Formula & Symmetry & Case & Method & Result \\
\hline
monoclinic TaMo3N4 & P2/m, monoclinic & - & PBE & density of electronic states g(E) within roughly 0.2 eV on either side of the Fermi level 0.490 states/eV per atom \\
rhombohedral Li8HfO6 & R-3, rhombohedral & - & rSCAN & computed direct gap Eg,dir 6.237 eV \\
orthorhombic ordered MoS0.5Se1.5 & Imm2, orthorhombic & - & rev-vdW-DF2 & hole conductivity effective mass (directional harmonic mean) 0.940 mₑ \\
monoclinic ThTi2O6 & C2/c, monoclinic & -1% [010] uniaxial strain & r²SCAN & largest Ti–ligand distance in the first coordination shell 2.028 Å; mean transverse normal strain 0.346 % \\